Simulation summary

Ga₂NP(11-20) slab (space group P3m1), 3.5 Å thick layer by PBE -> calculated energy band gap 2.33 eV